DFT results

According to r²SCAN on r²SCAN+rVV10 geometries, a Sb atom (in C2H7NSSb; bonded to N and S, and to O of the surface) of the adsorbed product of the step O-Sb(NMe2)2* + H2S → O-Sb(NMe2)(SH)* + HNMe2 (earlier: Sb(NMe2)3 binds at O-H and loses NMe2 as HNMe2) on α-cristobalite SiO2(101) with 4.9 single silanols per nm² (coverage 0.61 per nm²) (remark: the product may have lower forms; less sure, as electrons probably drifted into a level that the hole pulls down) has a Bader charge of Sb (with the core hole, counting its charge) of 1.83 e and an adsorbate's gain of Bader electrons with the core hole (which overstates the charge transfer) of 0.21.